Simulation summary

| Formula | Space group | Functional | Result |
|---|---|---|---|
| TlCeP2S6 | P2_1/c | r²SCAN | magnetisation 0.047 T |
| RbNpMoO6 | C2/m | r²SCAN | magnetisation 0.15 T; spin polarisation at Fermi level 79 % |
| Na3Ce3CrO8 | R-3m | r²SCAN+U | magnetisation 0.26 T; spin polarisation at Fermi level 100 % |
| NaCeIn2I6 | R3 | r²SCAN+U | magnetisation 0.026 T |